Relaxed structures from a DFT study of interstitial H at the Frank partial of vacancy type in Si (Fd-3m)

They can include metastable forms and reference structures, such as a clean host or a free molecule. Learned potentials proposed many of the starting structures, and made any amorphous part.

The defect in the dipole's cell (HSi616, charge -1), relaxed in r2SCAN:
617
Lattice="21.269 -20.057 -2.2998 19.0102 20.057 1.6686 0 0 15.3992" pbc="T T T"
Si 34.028 -6.036 -0.569
Si 34.023 -3.64 -0.574
Si 29.559 -3.149 -0.589
Si 36.261 -2.781 -0.597
Si 31.852 -7.044 -0.534
Si 22.991 -13.383 -0.352
Si 23.023 -11.031 -0.359
Si 29.711 -10.593 -0.439
Si 25.25 -10.158 -0.389
Si 25.283 -7.8 -0.394
Si 20.73 -7.299 -0.354
Si 27.47 -6.799 -0.433
Si 20.722 -4.992 -0.355
Si 27.496 -4.428 -0.428
Si 22.92 -4.214 -0.366
Si 18.601 -1.135 -0.374
Si 18.429 -17.28 -0.319
Si 20.703 -16.524 -0.331
Si 20.735 -14.174 -0.329
Si 16.165 -13.337 -0.287
Si 16.189 -10.972 -0.284
Si 18.471 -10.347 -0.321
Si 18.491 -8.027 -0.332
Si 14.016 -6.882 -0.287
Si 14.033 -4.548 -0.326
Si 16.339 -4.169 -0.343
Si 22.762 -1.934 -0.305
Si 11.756 -9.718 -0.184
Si 11.726 -7.329 -0.155
Si 24.87 -1.11 -0.239
Si 24.688 1.153 -0.222
Si 7.356 -6.053 -0.076
Si 26.912 1.501 -0.117
Si 7.39 -3.635 -0.034
Si 9.66 -2.886 -0.041
Si 0.567 0.393 0.038
Si 2.816 -0.379 0.056
Si 7.314 0.44 0.14
Si 9.548 -0.348 0.247
Si 30.224 0.336 1.24
Si 32.88 -2.814 1.33
Si 13.18 -1.369 1.276
Si 32.807 -0.368 1.257
Si 39.691 -0.376 1.322
Si 37.44 0.392 1.308
Si 30.706 -6.305 1.39
Si 30.703 -3.871 1.36
Si 15.459 -1.138 1.43
Si 30.538 2.887 1.416
Si 32.842 3.613 1.391
Si 32.899 6.045 1.424
Si 26.366 -13.254 1.544
Si 26.393 -10.877 1.531
Si 28.573 -9.876 1.491
Si 28.606 -7.487 1.484
Si 24.129 -7.119 1.538
Si 24.138 -4.785 1.544
Si 26.327 -3.809 1.512
Si 15.428 1.127 1.528
Si 28.55 7.351 1.501
Si 28.518 9.739 1.528
Si 21.857 -17.286 1.59
Si 24.115 -16.488 1.58
Si 17.312 -14.13 1.627
Si 24.138 -14.125 1.569
Si 19.589 -13.423 1.6
Si 19.621 -11.083 1.598
Si 21.875 -10.309 1.57
Si 15.107 -10.095 1.648
Si 21.901 -7.974 1.564
Si 15.106 -7.751 1.632
Si 17.395 -7.241 1.596
Si 17.417 -4.943 1.582
Si 19.635 -4.224 1.574
Si 12.964 -3.656 1.597
Si 19.617 -1.918 1.561
Si 26.226 -1.486 1.623
Si 21.761 -1.146 1.615
Si 17.535 1.95 1.597
Si 23.943 4.186 1.646
Si 26.246 4.576 1.641
Si 26.259 6.908 1.616
Si 24.078 10.981 1.62
Si 24.091 13.343 1.632
Si 12.835 -10.648 1.722
Si 27.796 0.358 1.705
Si 21.702 1.155 1.673
Si 17.355 4.228 1.676
Si 12.771 4.422 1.741
Si 19.555 5.006 1.663
Si 19.544 7.313 1.675
Si 14.988 7.811 1.717
Si 21.783 8.04 1.652
Si 15.018 10.171 1.724
Si 21.797 10.359 1.653
Si 17.246 11.046 1.692
Si 17.274 13.399 1.696
Si 19.53 14.19 1.673
Si 19.558 16.54 1.683
Si 21.833 17.293 1.672
Si 8.411 -6.998 1.833
Si 10.656 -6.37 1.794
Si 10.66 -3.951 1.842
Si 23.847 1.914 1.755
Si 12.799 6.8 1.759
Si 10.56 10.606 1.78
Si 3.973 -3.55 1.921
Si 6.245 -2.801 1.908
Si 10.69 3.147 1.938
Si 6.227 3.663 1.943
Si 6.237 6.057 1.917
Si 8.415 7.059 1.884
Si 6.194 -0.388 2.038
Si 3.957 0.409 1.991
Si 3.992 2.802 1.954
Si 10.565 0.68 2.228
Si 12.604 -0.12 3.143
Si 34.026 -3.628 3.249
Si 36.268 -2.779 3.247
H 31.663 -1.6 3.202
Si 30.294 -0.955 3.228
Si 36.309 -0.387 3.231
Si 34.065 0.383 3.166
Si 31.855 -7.045 3.31
Si 34.027 -6.028 3.278
Si 29.527 -3.245 3.327
Si 34.018 2.799 3.294
Si 36.286 3.562 3.281
Si 29.711 -10.592 3.41
Si 27.458 -6.815 3.421
Si 27.456 -4.451 3.439
Si 16.456 -1.901 3.375
Si 14.22 1.583 3.447
Si 29.615 4 3.366
Si 29.624 6.406 3.411
Si 31.868 7.021 3.364
Si 18.435 -17.279 3.53
Si 20.707 -16.525 3.519
Si 20.736 -14.175 3.52
Si 22.991 -13.385 3.497
Si 23.021 -11.034 3.491
Si 18.481 -10.336 3.529
Si 25.247 -10.165 3.461
Si 18.501 -8.017 3.517
Si 25.276 -7.809 3.459
Si 20.741 -7.289 3.494
Si 20.738 -4.981 3.493
Si 14.034 -4.549 3.523
Si 16.339 -4.17 3.506
Si 22.941 -4.202 3.479
Si 22.828 -1.917 3.518
Si 18.599 -1.136 3.473
Si 24.962 -1.116 3.545
Si 18.54 1.164 3.525
Si 25.172 7.776 3.544
Si 25.169 10.119 3.537
Si 27.443 10.671 3.47
Si 16.186 -13.32 3.562
Si 16.2 -10.957 3.566
Si 14.017 -6.882 3.562
Si 20.681 1.936 3.582
Si 27.324 3.667 3.564
Si 13.97 3.869 3.64
Si 20.65 4.242 3.582
Si 16.158 4.822 3.612
Si 22.869 4.96 3.572
Si 16.155 7.149 3.633
Si 22.885 7.259 3.572
Si 18.381 7.998 3.605
Si 18.398 10.331 3.611
Si 20.652 11.101 3.583
Si 20.678 13.44 3.591
Si 16.127 14.144 3.624
Si 22.955 14.143 3.566
Si 16.144 16.508 3.622
Si 18.405 17.303 3.61
Si 11.757 -9.716 3.665
Si 11.727 -7.329 3.694
Si 24.947 1.146 3.653
Si 11.662 7.497 3.696
Si 11.698 9.887 3.696
Si 13.876 10.895 3.655
Si 13.898 13.273 3.651
Si 7.356 -6.053 3.774
Si 7.389 -3.635 3.815
Si 9.659 -2.886 3.808
Si 27.248 1.349 3.763
Si 9.556 6.326 3.807
Si 2.816 -0.378 3.904
Si 0.568 0.394 3.884
Si 7.363 2.877 3.871
Si 9.544 3.895 3.856
Si 7.31 0.441 3.988
Si 9.544 -0.348 4.095
Si 13.178 -1.37 5.124
Si 30.862 0.389 5.115
Si 30.745 -3.932 5.219
Si 32.919 -2.856 5.199
Si 33.068 -0.414 5.153
Si 39.71 -0.375 5.177
Si 37.466 0.394 5.16
Si 32.899 3.656 5.24
Si 28.574 -9.878 5.343
Si 28.61 -7.49 5.337
Si 30.73 -6.344 5.258
Si 15.456 -1.138 5.277
Si 30.63 2.923 5.254
Si 32.924 6.075 5.274
Si 21.859 -17.286 5.441
Si 24.117 -16.487 5.431
Si 24.138 -14.124 5.42
Si 26.366 -13.254 5.395
Si 19.622 -11.081 5.449
Si 26.393 -10.877 5.381
Si 21.875 -10.312 5.421
Si 21.895 -7.98 5.417
Si 17.397 -7.239 5.445
Si 24.12 -7.135 5.392
Si 17.421 -4.941 5.43
Si 24.114 -4.807 5.406
Si 19.64 -4.222 5.42
Si 26.3 -3.861 5.393
Si 12.963 -3.657 5.446
Si 19.639 -1.916 5.394
Si 21.791 -1.147 5.437
Si 15.427 1.127 5.377
Si 17.534 1.95 5.444
Si 28.552 7.359 5.352
Si 28.518 9.744 5.38
Si 17.32 -14.121 5.48
Si 19.596 -13.42 5.452
Si 15.108 -10.094 5.498
Si 15.107 -7.75 5.482
Si 26.1 -1.565 5.52
Si 21.74 1.153 5.49
Si 17.355 4.229 5.524
Si 23.951 4.178 5.491
Si 26.252 4.564 5.48
Si 19.554 5.007 5.51
Si 26.265 6.9 5.457
Si 19.543 7.314 5.523
Si 21.782 8.04 5.5
Si 21.796 10.359 5.502
Si 17.245 11.048 5.541
Si 24.077 10.982 5.469
Si 24.091 13.344 5.482
Si 17.273 13.401 5.543
Si 19.53 14.191 5.521
Si 19.558 16.542 5.531
Si 21.832 17.295 5.521
Si 12.834 -10.647 5.572
Si 10.655 -6.37 5.644
Si 23.899 1.901 5.554
Si 12.769 4.424 5.589
Si 12.797 6.802 5.607
Si 14.986 7.812 5.565
Si 15.017 10.172 5.572
Si 10.562 10.606 5.627
Si 8.41 -6.997 5.683
Si 10.659 -3.951 5.691
Si 8.416 7.06 5.734
Si 3.973 -3.548 5.769
Si 6.244 -2.8 5.757
Si 27.741 0.124 5.809
Si 3.956 0.409 5.841
Si 3.992 2.803 5.804
Si 10.688 3.147 5.787
Si 6.227 3.663 5.793
Si 6.237 6.058 5.767
Si 6.194 -0.387 5.888
Si 10.562 0.679 6.075
Si 29.724 -0.681 6.866
Si 12.6 -0.123 6.99
Si 34.04 -6.049 7.134
Si 34.051 -3.655 7.115
Si 29.6 -3.152 7.12
Si 36.287 -2.787 7.104
Si 36.368 -0.393 7.097
Si 34.155 0.414 7.076
Si 36.306 3.573 7.134
Si 31.868 -7.068 7.175
Si 16.464 -1.899 7.217
Si 34.041 2.825 7.156
Si 29.623 3.98 7.21
Si 31.868 7.022 7.214
Si 22.995 -13.381 7.349
Si 23.025 -11.029 7.342
Si 29.712 -10.595 7.263
Si 25.254 -10.156 7.312
Si 25.286 -7.797 7.311
Si 20.733 -7.296 7.346
Si 27.477 -6.793 7.274
Si 20.723 -4.989 7.347
Si 27.509 -4.416 7.289
Si 22.922 -4.212 7.337
Si 18.61 -1.136 7.308
Si 14.21 1.583 7.292
Si 29.623 6.398 7.252
Si 27.442 10.673 7.321
Si 18.441 -17.276 7.386
Si 20.712 -16.522 7.371
Si 20.74 -14.172 7.373
Si 16.182 -13.323 7.413
Si 16.196 -10.961 7.416
Si 18.477 -10.341 7.379
Si 18.494 -8.022 7.368
Si 14.017 -6.881 7.412
Si 14.034 -4.547 7.372
Si 16.34 -4.168 7.353
Si 22.767 -1.93 7.383
Si 24.879 -1.112 7.438
Si 18.56 1.164 7.36
Si 20.707 1.934 7.406
Si 27.318 3.674 7.409
Si 20.65 4.24 7.427
Si 22.868 4.956 7.414
Si 22.886 7.256 7.416
Si 25.174 7.771 7.386
Si 25.169 10.117 7.383
Si 20.651 11.103 7.431
Si 20.677 13.442 7.439
Si 22.954 14.147 7.414
Si 11.757 -9.716 7.515
Si 11.727 -7.328 7.543
Si 24.851 1.154 7.528
Si 13.968 3.869 7.488
Si 16.156 4.823 7.458
Si 16.153 7.15 7.481
Si 11.663 7.496 7.546
Si 18.378 8 7.452
Si 11.699 9.886 7.546
Si 18.397 10.332 7.459
Si 13.877 10.893 7.503
Si 13.901 13.272 7.496
Si 16.13 14.143 7.473
Si 16.149 16.507 7.468
Si 18.409 17.304 7.461
Si 7.355 -6.051 7.623
Si 7.389 -3.633 7.665
Si 9.659 -2.886 7.658
Si 0.578 0.394 7.741
Si 27.132 1.376 7.68
Si 7.363 2.877 7.721
Si 9.545 3.894 7.706
Si 9.556 6.326 7.657
Si 2.823 -0.379 7.759
Si 7.311 0.441 7.839
Si 9.546 -0.347 7.946
Si 30.732 0.358 8.829
Si 32.975 -0.422 8.934
Si 32.915 -2.862 9.034
Si 13.185 -1.369 8.972
Si 39.721 -0.378 9.036
Si 37.482 0.396 9.029
Si 30.721 -6.319 9.092
Si 30.735 -3.887 9.053
Si 15.464 -1.138 9.122
Si 30.616 2.905 9.095
Si 32.887 3.655 9.092
Si 32.917 6.074 9.125
Si 26.367 -13.253 9.245
Si 26.394 -10.877 9.232
Si 28.575 -9.877 9.193
Si 28.612 -7.487 9.188
Si 24.119 -7.134 9.241
Si 26.307 -3.856 9.231
Si 19.606 -1.919 9.25
Si 15.425 1.128 9.213
Si 28.55 7.352 9.199
Si 28.518 9.74 9.228
Si 21.86 -17.286 9.294
Si 24.118 -16.487 9.281
Si 17.313 -14.127 9.331
Si 24.139 -14.124 9.271
Si 19.591 -13.423 9.302
Si 19.619 -11.084 9.299
Si 21.873 -10.314 9.271
Si 15.103 -10.098 9.349
Si 21.893 -7.981 9.266
Si 15.102 -7.753 9.332
Si 17.391 -7.243 9.295
Si 17.412 -4.945 9.281
Si 24.118 -4.806 9.252
Si 19.629 -4.225 9.273
Si 12.964 -3.656 9.296
Si 21.748 -1.147 9.3
Si 21.697 1.153 9.35
Si 17.531 1.95 9.272
Si 23.939 4.188 9.342
Si 26.245 4.567 9.329
Si 26.26 6.903 9.306
Si 21.78 8.042 9.342
Si 21.795 10.361 9.347
Si 24.075 10.987 9.312
Si 24.09 13.347 9.328
Si 12.83 -10.649 9.423
Si 26.071 -1.565 9.38
Si 23.84 1.916 9.43
Si 17.352 4.228 9.37
Si 12.771 4.422 9.44
Si 19.551 5.008 9.353
Si 19.541 7.315 9.368
Si 14.988 7.811 9.416
Si 15.018 10.171 9.422
Si 17.247 11.046 9.391
Si 17.275 13.399 9.394
Si 19.532 14.19 9.372
Si 19.56 16.541 9.382
Si 21.834 17.294 9.372
Si 8.411 -6.996 9.531
Si 10.656 -6.369 9.494
Si 10.66 -3.95 9.541
Si 12.798 6.8 9.458
Si 10.567 10.591 9.486
Si 3.974 -3.55 9.621
Si 6.245 -2.801 9.608
Si 10.69 3.146 9.637
Si 6.228 3.662 9.644
Si 6.237 6.057 9.617
Si 8.416 7.057 9.585
Si 6.197 -0.387 9.74
Si 27.69 0.138 9.687
Si 3.961 0.408 9.695
Si 3.993 2.802 9.655
Si 10.568 0.679 9.927
Si 29.703 -0.663 10.689
Si 12.611 -0.12 10.84
Si 36.312 -0.39 10.929
Si 34.07 0.402 10.895
Si 31.859 -7.052 11.014
Si 34.035 -6.043 10.98
Si 34.041 -3.646 10.965
Si 29.583 -3.135 10.965
Si 36.277 -2.785 10.951
Si 34.022 2.817 11.003
Si 36.294 3.566 10.985
Si 29.713 -10.595 11.111
Si 27.475 -6.789 11.122
Si 27.502 -4.41 11.135
Si 16.454 -1.902 11.072
Si 14.228 1.583 11.143
Si 29.613 3.969 11.059
Si 29.617 6.39 11.101
Si 31.861 7.019 11.065
Si 18.429 -17.281 11.236
Si 20.704 -16.526 11.22
Si 20.735 -14.175 11.222
Si 22.992 -13.383 11.198
Si 23.023 -11.031 11.191
Si 18.473 -10.344 11.229
Si 25.252 -10.156 11.161
Si 18.491 -8.025 11.218
Si 25.285 -7.796 11.159
Si 20.729 -7.299 11.195
Si 20.72 -4.992 11.194
Si 14.031 -4.55 11.223
Si 16.335 -4.171 11.205
Si 22.919 -4.214 11.183
Si 22.739 -1.934 11.233
Si 18.596 -1.136 11.17
Si 18.514 1.163 11.205
Si 20.647 1.939 11.247
Si 25.164 7.789 11.226
Si 25.165 10.129 11.227
Si 27.441 10.673 11.168
Si 16.175 -13.327 11.263
Si 16.192 -10.965 11.266
Si 14.014 -6.884 11.263
Si 24.844 -1.113 11.287
Si 27.304 3.68 11.258
Si 13.971 3.868 11.338
Si 20.639 4.246 11.274
Si 16.159 4.82 11.309
Si 22.854 4.97 11.261
Si 16.156 7.148 11.331
Si 22.877 7.267 11.264
Si 18.382 7.997 11.303
Si 18.398 10.33 11.31
Si 20.653 11.1 11.282
Si 20.678 13.439 11.291
Si 16.135 14.139 11.327
Si 22.956 14.143 11.265
Si 16.157 16.502 11.327
Si 18.415 17.302 11.315
Si 11.754 -9.718 11.365
Si 11.725 -7.33 11.394
Si 24.813 1.153 11.38
Si 11.666 7.49 11.4
Si 11.704 9.877 11.402
Si 13.881 10.887 11.357
Si 13.909 13.263 11.354
Si 7.356 -6.053 11.474
Si 7.39 -3.635 11.515
Si 9.66 -2.886 11.508
Si 27.089 1.388 11.548
Si 9.558 6.323 11.508
Si 2.825 -0.38 11.611
Si 0.581 0.394 11.598
Si 7.364 2.877 11.571
Si 9.546 3.893 11.557
Si 7.314 0.44 11.689
Si 9.549 -0.348 11.796
Si 30.706 0.353 12.687
Si 13.182 -1.368 12.825
Si 32.949 -0.42 12.797
Si 30.717 -6.314 12.937
Si 30.725 -3.883 12.899
Si 32.904 -2.86 12.888
Si 39.693 -0.376 12.877
Si 37.44 0.391 12.872
Si 32.872 3.65 12.942
Si 28.575 -9.876 13.04
Si 28.612 -7.487 13.033
Si 15.46 -1.138 12.979
Si 30.599 2.9 12.953
Si 32.91 6.069 12.974
Si 28.544 7.353 13.046
Si 21.856 -17.286 13.141
Si 24.115 -16.488 13.13
Si 24.138 -14.124 13.12
Si 26.366 -13.253 13.094
Si 19.617 -11.086 13.149
Si 26.394 -10.876 13.08
Si 21.871 -10.315 13.12
Si 21.892 -7.982 13.115
Si 17.39 -7.245 13.146
Si 24.117 -7.133 13.089
Si 17.412 -4.946 13.131
Si 24.114 -4.805 13.098
Si 19.629 -4.227 13.122
Si 26.299 -3.849 13.076
Si 12.964 -3.655 13.147
Si 19.609 -1.921 13.107
Si 15.432 1.128 13.077
Si 17.54 1.949 13.144
Si 26.247 6.933 13.142
Si 28.516 9.74 13.076
Si 17.308 -14.131 13.18
Si 19.586 -13.425 13.151
Si 15.101 -10.101 13.199
Si 15.101 -7.756 13.182
Si 26.04 -1.559 13.219
Si 21.751 -1.147 13.163
Si 21.631 1.152 13.18
Si 23.752 1.931 13.24
Si 17.353 4.228 13.224
Si 23.922 4.199 13.185
Si 26.22 4.611 13.154
Si 19.552 5.006 13.21
Si 19.543 7.313 13.223
Si 21.782 8.041 13.2
Si 21.796 10.36 13.201
Si 17.248 11.045 13.243
Si 24.077 10.981 13.168
Si 24.091 13.343 13.181
Si 17.277 13.398 13.248
Si 19.533 14.188 13.224
Si 19.561 16.539 13.236
Si 21.835 17.293 13.224
Si 12.828 -10.655 13.273
Si 10.655 -6.37 13.344
Si 12.773 4.419 13.291
Si 12.801 6.797 13.311
Si 14.99 7.807 13.267
Si 15.021 10.167 13.275
Si 10.564 10.6 13.33
Si 8.411 -6.998 13.382
Si 10.66 -3.951 13.391
Si 8.417 7.057 13.434
Si 3.975 -3.551 13.472
Si 6.246 -2.802 13.458
Si 27.638 0.15 13.532
Si 3.962 0.408 13.545
Si 3.993 2.802 13.506
Si 10.691 3.146 13.488
Si 6.228 3.663 13.493
Si 6.238 6.057 13.467
Si 6.198 -0.388 13.59
Si 10.566 0.679 13.777
Si 29.637 -0.695 14.521
Si 12.606 -0.121 14.692
Si 36.273 -0.387 14.781
Si 34.021 0.4 14.774
Si 36.281 3.562 14.834
Si 16.457 -1.9 14.925
Si 34.008 2.809 14.851
Si 29.588 3.972 14.914
Si 29.609 6.388 14.947
Si 31.855 7.011 14.916
Si 14.221 1.582 14.997
Si 27.442 10.67 15.019
Si 18.543 1.165 15.077
Si 20.686 1.936 15.134
Si 27.272 3.751 15.073
Si 20.645 4.242 15.131
Si 22.861 4.963 15.123
Si 22.883 7.261 15.121
Si 25.171 7.776 15.091
Si 25.168 10.119 15.085
Si 20.653 11.1 15.134
Si 20.679 13.439 15.142
Si 22.956 14.143 15.116
Si 13.972 3.867 15.191
Si 16.16 4.82 15.162
Si 16.156 7.148 15.184
Si 11.664 7.496 15.247
Si 18.382 7.996 15.155
Si 11.699 9.886 15.249
Si 18.399 10.329 15.162
Si 13.878 10.891 15.205
Si 13.901 13.269 15.204
Si 16.129 14.143 15.176
Si 16.146 16.508 15.179
Si 18.406 17.303 15.163
Si 7.364 2.877 15.421
Si 9.546 3.894 15.406
Si 9.558 6.325 15.357
